DFT results

Formula, System, Theory, Remark, Result
"In-Ga-Zn oxide (amorphous, 2:1:2 metal atomic ratio)", "In atom (bonded to 5 O; to 6 O without the defect; 2.35 Å from the defect) at an O vacancy (charge +2; the missing O was bonded to 3 In; nearest metals In at 2.3 Å, In at 2.4 Å, In at 2.5 Å, Zn at 3.2 Å and In at 3.4 Å)", LAK on r²SCAN geometries, "such values missed their lab check, which had only other elements; a learned potential made the glass; includes a lasting rearrangement of the glass", ¹¹⁵In C_Q 138 MHz
non-crystalline In-Zn oxide of metal composition In:Zn = 5:1, "In atom (neighbours O at 2.15, 2.18, 2.19 and 2.19 Å; H at 1.84 Å; nearest metal Zn at 2.86 Å; 1.84 Å from the defect) at an O vacancy holding one H (charge -1; as H on metal; the missing O was bonded to 4 In; nearest metals In at 1.7 Å, In at 2.4 Å, In at 2.4 Å, In at 2.8 Å and Zn at 3.4 Å)", HSE06 on r²SCAN geometries, "such values missed their lab check, which had only other elements; a learned potential made the glass; metals trap two of the electrons, and in HSE06 such forms are almost never as stable as charge +1", ¹¹⁵In C_Q 313 MHz; quadrupolar asymmetry parameter ηQ 0.37
"In-Ga-Zn oxide (amorphous, 3:2:1 metal atomic ratio)", "In atom (bonded to 6 O at 2.07 to 2.32 Å), defect-free quenched configuration #6", LAK on r²SCAN geometries, "such values missed their lab check, which had only other elements; a learned potential made the glass", ¹¹⁵In C_Q -255 MHz
non-crystalline In-Zn oxide of metal composition In:Zn = 2:1, "In atom (bonded to 5 O; 3.68 Å from the defect) at interstitial H (charge +1; as a hydroxyl; nearest metals In at 2.6 Å, Zn at 2.6 Å, In at 2.7 Å, In at 2.7 Å and In at 3.0 Å)", LAK on r²SCAN geometries, "such values missed their lab check, which had only other elements; a learned potential made the glass; includes a lasting rearrangement of the glass", ¹¹⁵In C_Q 186 MHz
amorphous In-Ga oxide (In:Ga = 3:1), "In atom (bonded to 6 O; 3.71 Å from the defect) at an O vacancy holding one H (charge +1; as H on metal; the missing O was bonded to 4 In; nearest metals In at 2.2 Å, In at 2.3 Å, In at 2.3 Å, In at 2.4 Å and In at 3.6 Å)", HSE06 on r²SCAN geometries, "such values missed their lab check, which had only other elements; a learned potential made the glass", ¹¹⁵In C_Q 319 MHz
"In-Ga-Zn oxide (amorphous, 3:1:1 metal atomic ratio)", "In atom (with a share of the trapped electrons; neighbours O at 2.16, 2.17, 2.30 and 2.36 Å; nearest metal Ga at 2.66 Å; 4.73 Å from the defect) at an O vacancy holding one H (charge -1; as H on metal; the missing O was bonded to 2 In and 1 Ga; nearest metals In at 2.0 Å, Ga at 2.2 Å, In at 2.3 Å, In at 3.4 Å and Ga at 3.6 Å)", r²SCAN, "such values missed their lab check, which had only other elements; a learned potential made the glass; metals trap two of the electrons, and in HSE06 such forms are almost never as stable as charge +1", ¹¹⁵In C_Q -302 MHz; quadrupolar asymmetry parameter ηQ 0.41
"In-Ga-Zn oxide (amorphous, 4:1:1 metal atomic ratio)", "In atom (bonded to 6 O at 2.10 to 2.25 Å), defect-free quenched configuration #6", LAK on r²SCAN geometries, "such values missed their lab check, which had only other elements; a learned potential made the glass", ¹¹⁵In C_Q 102 MHz
non-crystalline In-Ga oxide of metal composition In:Ga = 1:5, "In atom (bonded to 6 O; 3.60 Å from the defect) at an O vacancy (charge +2; the missing O was bonded to 1 In and 2 Ga; nearest metals Ga at 2.1 Å, In at 2.3 Å, Ga at 3.1 Å, Ga at 3.5 Å and In at 3.6 Å)", HSE06 on r²SCAN geometries, "such values missed their lab check, which had only other elements; a learned potential made the glass", ¹¹⁵In C_Q 254 MHz